Simulation summary

TiRhSi (space group Pnma), r2SCAN structure, axes b < a < c by LAK => Fermi velocity averaged over the Fermi surface 2.25 ×10⁵ m/s
pristine Mo(110), reaction Mo(CO)6 → Mo(CO)5* + CO* at a full inhibitor layer of trimethoxy(phenyl)silane (bound by SiPh(OMe)3 → SiC9H13O3* + ½ H2; 1.3 per nm²), 1.54 nm² slab cell, gas phase at 10 Pa by transition-state theory on r2SCAN+rVV10 (remark: not checked against measurements; from a constrained structure, not a true saddle; with estimated vibrations) => decadic logarithm of the reverse reaction rate constant, k in s⁻¹, at 250 °C 8.7, log10 of the reaction probability at 250 °C 0.0